First-principles data

A (10-10)-oriented surface of trigonal Hf2CN [P-3m1, trigonal] (8.2 Å film) was studied in r2SCAN, where its density of states within about 0.2 eV of the Fermi level equals 0.531 states/eV per atom.